Computed values

B6O (R-3m) by HSE => calculated largest eigenvalue gap in the neighborhood of the Fermi level 2.797 eV, calculated electronic gap between occupied and empty levels 2.797 eV
BaScO2I (C2/c), Te substituting for I, 1 in 6 by GGA-PBEsol => calculated largest eigenvalue gap in the neighborhood of the Fermi level 2.156 eV, calculated electronic gap between occupied and empty levels 0.023 eV
Si$_{7}$Ge (P$\bar{4}$3m) by HSE06@PBE => calculated largest eigenvalue gap in the neighborhood of the Fermi level 0.960 eV, calculated electronic gap between occupied and empty levels 0.960 eV
Sn$_{3}$Mg$_{2}$O$_{8}$ (P6$_{3}$mc), Bi-on-Mg substitution (Bi$_{Mg}$) (6-fold site), 1 in every 4 substituted by r²SCAN => calculated largest eigenvalue gap in the neighborhood of the Fermi level 2.081 eV, calculated electronic gap between occupied and empty levels 0.000 eV
zirconium orthogermanate (P4/nbm), neutral Zr interstitial (Zr$_{i}$), calculated in a cell of 24 atoms by HSE06@PBE => calculated largest eigenvalue gap in the neighborhood of the Fermi level 2.711 eV, calculated electronic gap between occupied and empty levels 1.486 eV
NaAsF6 (R-3), K substituting for Na, 1 in 4 by HSE06@PBE => calculated largest eigenvalue gap in the neighborhood of the Fermi level 7.472 eV, calculated electronic gap between occupied and empty levels 7.472 eV
AlGaN$_{2}$ (P3m1) by PBE0@PBE => calculated largest eigenvalue gap in the neighborhood of the Fermi level 4.645 eV, calculated electronic gap between occupied and empty levels 4.645 eV
Y2Sc2Si2O9F (P1), close pair by HSE03 => calculated largest eigenvalue gap in the neighborhood of the Fermi level 3.485 eV, calculated electronic gap between occupied and empty levels 3.485 eV
Zn$_{2}$Mg$_{3}$O$_{5}$ (R$\bar{3}$m) by r2SCANh => calculated largest eigenvalue gap in the neighborhood of the Fermi level 4.569 eV, calculated electronic gap between occupied and empty levels 4.569 eV
YSc3InN5 (Imm2), neutral Sc vacancy (site 3 of 3), 30-atom cell by GGA-PBE => calculated largest eigenvalue gap in the neighborhood of the Fermi level 1.330 eV, calculated electronic gap between occupied and empty levels 0.000 eV
SnSi3O8 (Cmmm) by r²SCAN => calculated largest eigenvalue gap in the neighborhood of the Fermi level 4.270 eV, calculated electronic gap between occupied and empty levels 4.270 eV
NbTaY$_{2}$O$_{8}$ (C2), Sc-on-Y substitution (Sc$_{Y}$) (site 1 of 2), 1 in every 4 substituted by HSE => calculated largest eigenvalue gap in the neighborhood of the Fermi level 5.093 eV, calculated electronic gap between occupied and empty levels 5.093 eV
lithium aluminium oxide (P4$_{1}$2$_{1}$2), neutral Al interstitial (Al$_{i}$), calculated in a cell of 32 atoms by GGA-PBEsol => calculated largest eigenvalue gap in the neighborhood of the Fermi level 2.499 eV, calculated electronic gap between occupied and empty levels 0.000 eV
Al$_{2}$LiNaO$_{4}$ (C2/m) by HSE06@PBE => calculated largest eigenvalue gap in the neighborhood of the Fermi level 7.455 eV, calculated electronic gap between occupied and empty levels 7.455 eV
CsKPdBr4 (Pmmm), neutral Pd vacancy, 28-atom cell by GGA-PBE => calculated largest eigenvalue gap in the neighborhood of the Fermi level 1.713 eV, calculated electronic gap between occupied and empty levels 0.433 eV
cadmium aluminum sulfide (I4$_{1}$/amd), Si-on-Al substitution (Si$_{Al}$), 1 in every 8 substituted by DFT-LDA => calculated largest eigenvalue gap in the neighborhood of the Fermi level 1.417 eV, calculated electronic gap between occupied and empty levels 0.000 eV; vs measured: undoped CdAl2S4 (tetragonal, I-4): band gap 4.2 eV (approximate)